Q: What does HSE06 ΔSCF give for an O atom (bonded to 2 Si at 1.70 to 1.71 Å and 1 Zr at 2.36 Å; 1.4 Å into the amorphous SiO2 from the interface) in a stack of amorphous ZrO2 film on amorphous SiO2 (remark: atoms' shifts narrowly missed their lab check; one small model of the interface; includes this model's interface dipole)?
A: The O 1s CLS vs. mean BE inside a-ZrO2 is 2.28 eV.

Task: estimate the HSE06 ΔSCF on r2SCAN geometries result for an O atom (neighbours Ga at 1.89 Å (which has 4 O), Zn at 1.89 Å (3 O), Zn at 2.01 Å (4 O), Zn at 2.06 Å (4 O)) in non-crystalline Ga-Zn oxide of metal composition Ga:Zn = 1:5 (quenched, defect-free, sample ID 2) (remark: not checked against measurements; a learned potential made the glass).
Answer: O 1s chemical shift in binding energy, referenced to the average of all O sites in the defect-free film 0.71 eV

Task: estimate the LAK ΔSCF on r2SCAN geometries result for an O atom (neighbours Zn at 1.93 Å (which has 3 O), In at 2.09 Å (4 O), In at 2.09 Å (5 O); 2.86 Å from the defect) at an O vacancy holding one H (charge +1; as H on metal; the missing O was bonded to 2 In, 1 Ga and 1 Zn; nearest metals Zn at 2.1 Å, Ga at 2.2 Å, In at 2.6 Å, In at 2.7 Å and Ga at 3.3 Å) in InGaZnO4 (amorphous, low density, 4.75 g/cm³) (remark: not checked against measurements; a learned potential made the glass; without the cell's charged background, about 0.2 eV higher per unit of positive charge).
Answer: O 1s chemical shift in binding energy, referenced to the average of all O sites in the defect-free film 0.56 eV

Q: What does r2SCAN ΔSCF on r2SCAN+rVV10 geometries give for an O atom (in C8H10ORu; bonded to C, and to Ru of the surface) of reacted RuCpEt(CO)2 (split into C8H10ORu (on Ru) and CO (on Ru)) on adsorbate-free Ru(0001) (surface coverage 0.99 nm⁻²) (remark: not checked against measurements; other products may be lower)?
A: The core-level O 1s binding-energy shift (relative to O bonded to C in gaseous RuCpEt(CO)2, after adding the adsorbate-free surface's work function) is -2.37 eV, the initial-state part of the O 1s shift (relative to O bonded to C in gaseous RuCpEt(CO)2, after adding the adsorbate-free surface's work function) is 0.55 eV and the final-state (screening) part of the O 1s shift (relative to O bonded to C in gaseous RuCpEt(CO)2, after adding the adsorbate-free surface's work function) is -2.92 eV.

Task: estimate the r2SCAN ΔSCF on HSE06 geometries result for an O atom (bonded to 2 Si at 1.62 to 1.64 Å with an angle of 142°; 3.5 Å from the defect's centre; 1.4 Å into the amorphous SiO2 from the interface) at a Si dangling bond (backed by three Si, a model of the Pb1 centre) (charge +1; 1.4 Å into the Si from the interface) in a stack of SiO2 on Si(001) (model 2) (remark: atoms' shifts narrowly missed their lab check; one small model of the interface).
Answer: ΔBE (O 1s, same atom, with defect minus without) 0.39 eV

Q: What does PBEsol ΔSCF on r2SCAN+rVV10 geometries give for an O atom (in CO2; bonded to C; accepting an H bond from O) of reacted CO2 (inserted into a surface Si-O bond) on dried a-SiO2 with strained, exposed Si atoms and 1.4 free OH groups per nm² (surface coverage 0.69 nm⁻²) (remark: not checked against measurements; one small patch, and a learned potential made the glass; the surface is metastable, as it has a lower form; other products may be lower)?
A: The O 1s BE shift (reference: O attached to C in CO2 vapor) is -3.37 eV.

Q: What does PBEsol ΔSCF on r2SCAN geometries give for the O_i–O_i complex in beta-Ga2O3 in C2/m, monoclinic (charge +2, on the O site with 3 Ga at 1.84 to 1.94 Å, atom: O with 2 O at 1.42 to 1.44 Å and 1 Ga at 2.15 Å, part of the defect) (remark: such values missed their lab check; less sure, as charge may have moved towards the hole)?
A: The O 1s BE shift referenced to the mean over O sites in the pristine host is 5.28 eV.

Q: What does HSE06 ΔSCF give for an O atom (bonded to 2 Si at 1.61 to 1.67 Å with an angle of 139°; 1.6 Å from the defect's centre; at the Si/SiO2 interface at the channel's lower face) at a Si dangling bond (backed by two Si and one O) (charge +1; 0.9 Å into the Si from the Si/SiO2 interface at the channel's lower face) in a stack of Al2O3 on Si(001) with an interfacial SiO2 layer (remark: atoms' shifts narrowly missed their lab check; one small model of the interface)?
A: The ΔBE (O 1s, same atom, with defect minus without) is 0.88 eV.

Task: estimate the r2SCAN ΔSCF result for a hydroxyl's O at an O vacancy holding two H (charge +2) in amorphous In-Ga oxide (In:Ga = 3:1) (remark: a learned potential made the glass; without the cell's charged background, about 0.2 eV higher per unit of positive charge; some sites include a lasting rearrangement of the glass).
Answer: O 1s XPS binding-energy shift from the element's mean in the defect-free film (4-site average) 1.73 eV, O 1s chemical shift with respect to the average O 1s binding energy in the defect-free film, lowest of 4 sites 1.34 eV and highest O 1s core-level shift among 4 sites, relative to the mean O 1s binding energy of the defect-free film 2.41 eV

Q: What does r2SCAN ΔSCF on HSE06 geometries give for an O atom (bonded to 3 Al at 1.78 to 2.06 Å; 2.2 Å from the defect's centre; 5.4 Å into the amorphous Al2O3 from the interface) at interstitial H (charge +1; 4.2 Å into the amorphous Al2O3 from the interface) in a stack of amorphous Al2O3 on bixbyite In2O3(001) (remark: atoms' shifts narrowly missed their lab check; one small model of the interface; includes a wider rearrangement of the stack)?
A: The ΔBE (O 1s, same atom, with defect minus without) is 0.78 eV.

Q: What does HSE06 ΔSCF on r2SCAN+rVV10 geometries give for a surface O atom (bonded to 2 La, and to Hf of the adsorbate; 0.9 Å above the adsorbate-free surface's top heavy atom) beside the adsorbed product of the step HfCl4 → HfCl3* + Cl* on bare hexagonal La2O3(0001) (coverage 0.83 per nm²) (remark: its lab check passed, but had no case like this; the substrate's O line converged slowly; the product may have lower forms; a little less sure, as it converged slowly)?
A: The EB(O 1s) − EB(substrate O 1s) is 1.29 eV.

Task: estimate the RPBE ΔSCF on r2SCAN+rVV10 geometries result for an O atom (bonded to H and C, and to Ni of the surface) of intact adsorbed EtCOOH on bare NiSi(010), in the setting Pnma, whose b is the shortest axis (coverage 0.89 per nm²) (remark: not checked against measurements; the thin slab distorts; the surface is metastable, as it has a lower form; at best metastable, as a reacted form is lower; a bond of the surface opens).
Answer: core-level O 1s binding-energy shift (relative to O bonded to H and C in gaseous EtCOOH, after adding the adsorbate-free surface's work function) -3.01 eV

Q: What does HSE06 ΔSCF on r2SCAN geometries give for the O_C–O_C complex in 4H-SiC in P63mc, hexagonal (4H polytype, charge 0, on the C site with 4 Si at 1.88 to 1.90 Å, atom: O with 2 Si at 1.67 to 1.72 Å, part of the defect) (remark: such values missed their lab check)?
A: The ΔEB(O 1s) relative to O_C (q = +2) is -3.03 eV.

Q: What does HSE06 ΔSCF give for an O atom (bonded to 2 Si at 1.61 to 1.62 Å with an angle of 117°; 2.5 Å into the amorphous SiO2 from the interface) in a stack of orthorhombic-phase (100) HfO2 on top of a-SiO2 (remark: atoms' shifts narrowly missed their lab check; one small model of the interface; includes this model's interface dipole)?
A: The O 1s BE shift (vs. mean line inside orthorhombic HfO2) is 1.54 eV.

Task: estimate the r2SCAN ΔSCF result for an O atom (neighbours Ga at 1.87 Å (which has 3 O), Ga at 1.90 Å (5 O), Ga at 1.96 Å (5 O); 3.82 Å from the defect) at an O vacancy holding one H (charge -1; as H on metal; the missing O was bonded to 1 In and 2 Ga; nearest metals Ga at 2.0 Å, In at 2.1 Å, Ga at 2.2 Å, Ga at 2.6 Å and Ga at 3.4 Å) in amorphous oxide with a metal composition of In:Ga:Zn = 2:3:1 (remark: not checked against measurements; a learned potential made the glass; it may ionize in a larger cell; metals trap two of the electrons, and in HSE06 such forms are almost never as stable as charge +1; without the cell's charged background, about 0.2 eV higher per unit of positive charge).
Answer: O 1s chemical shift in binding energy, referenced to the average of all O sites in the defect-free film -0.56 eV

Task: estimate the HSE06 ΔSCF result for an O atom (bonded to 3 Al at 1.78 to 1.79 Å; 2.5 Å from the defect's centre; 5.7 Å into the amorphous Al2O3 from the interface) at an O vacancy (charge +2; 4.5 Å into the amorphous Al2O3 from the interface) in a stack of Al2O3 on the cation-terminated (001) face of In0.5Ga0.5As (remark: atoms' shifts narrowly missed their lab check; one small model of the interface; the alloy is an ordered stand-in).
Answer: EB − ⟨EB⟩ for O 1s (average taken inside the amorphous Al2O3 without the defect) 1.68 eV